Compound; Symmetry; Method; Result
GaCaCsTe3; Cmcm, orthorhombic; r2SCAN+rVV10; volume 37 Å³ per atom
LiCm2IrO6; P2_1/c, monoclinic; r²SCAN; computed total gap width in the non-metallic spin channel 3.34 eV